First-principles data

Q: What does DFT (r2SCAN) give for ZnMoO₂(0001) surface (R-3m)?
A: The surface energy is 0.43 J/m².

Q: What does DFT (r2SCAN) give for the (211) surface of MgCd3Se4 (P-43m)?
A: The surface energy is 0.58 J/m².

Q: What does DFT (r2SCAN) give for fluorite-type AuAl₂(111) surface?
A: The surface energy is 1.21 J/m².

Q: What does DFT (r2SCAN) give for the (010) surface of RaTi2O5 (Pnma)?
A: The surface energy is 0.75 J/m².

Task: estimate the DFT (r2SCAN) result for ErWC₂(101) surface (Pnma).
Answer: surface energy 2.09 J/m²

Q: What does DFT (r2SCAN) give for the (11-2) surface of LiLa3MnO7 (P21/m)?
A: The surface energy is 1.15 J/m².

Task: estimate the DFT (r2SCAN) result for the (100) surface of Nb3AuZn (P213).
Answer: surface energy 2.18 J/m²

Task: estimate the DFT (r2SCAN) result for Al₁₁Se₁₆(110) surface (P-4m2).
Answer: surface energy 0.24 J/m²

Q: What does r²SCAN+rVV10 give for BiRhS(100) surface (P2₁3)?
A: The surface energy is 1.12 J/m².

Task: estimate the DFT (r2SCAN) result for Rh₃Cu(213) surface (I4/mmm).
Answer: surface energy 2.33 J/m²

Q: What does DFT (r2SCAN) give for the (112) surface of Be2SnGeP4 (I-4) (remark: may be polar)?
A: The surface energy is 1.12 J/m².

Task: estimate the r²SCAN+rVV10 result for AgZnInTe₃(001) surface (Cm).
Answer: surface energy 0.47 J/m²

Q: What does r²SCAN+rVV10 give for NbAu₃(101) surface (I4/mmm)?
A: The surface energy is 1.84 J/m².

Task: estimate the DFT (r2SCAN) result for La₄Ga₆O₁₅(310) surface (Ima2).
Answer: surface energy 1.28 J/m²

Q: What does DFT (r2SCAN) give for Cu₃RuO₆(12-32) surface (R-3)?
A: The surface energy is 0.74 J/m².

Q: What does DFT (r2SCAN) give for the (110) surface of Zn3Hf2O7 (Cmc21)?
A: The surface energy is 1.35 J/m².